Computed values

tetragonal ordered HgCl0.5I0.5 [I4mm, no. 107] / r²SCAN+D3(BJ) / lowest zone-center optical phonon frequency (negative if imaginary) 33.04 cm^-1
cubic SnNiTi [F-43m, no. 216], lattice parameters set to HfNiSn values / PET-OMat-S+D3(BJ) (machine-learned potential) / lowest zone-center optical phonon frequency (negative if imaginary) 198.1 cm^-1